DFT results

CaLa$_2$ZrO$_6$ [No. 148] by HSE06 → lattice constant a 5.977 Å, lattice constant c 14.45 Å, density 5.628 g/cm³, mean distance to the nearest neighbour 2.168 Å, shortest distance between two atoms 2.095 Å
CdZn3S4 [Pmn21] by Stillinger-Weber (force field) → volume 21.1 Å³ per atom
HfZrVN$_3$ (0 1 0) [No. 44], 6.7 Å thick by HSE06 (remark: doubtful: it includes the strain energy of another functional's geometry) → surface energy 1.58 J/m²
HfRuSb (1 1 0) [No. 216], 8.8 Å thick by TM → work function 4.04 eV